tetragonal SrAl12 (I4/mmm)
functional: DFT-r2SCAN
CIE L*: 94
CIELAB red-green coordinate a*: 0.00
CIE b*: -1
C* value in CIELAB color space: 1

LaNiZnGa2 (Imm2)
functional: DFT-r2SCAN
CIE L*: 76
CIELAB red-green coordinate a*: 3
CIE b*: -1
C* value in CIELAB color space: 3

orthorhombic Nb2VRh (Ama2)
functional: DFT-r2SCAN
CIE L*: 86
CIELAB red-green coordinate a*: -2
CIE b*: 4
C* value in CIELAB color space: 5

hexagonal MgRh6Bi4 (P-6m2)
functional: DFT-r2SCAN
CIE L*: 77
CIELAB red-green coordinate a*: 0.00
CIE b*: 1
C* value in CIELAB color space: 1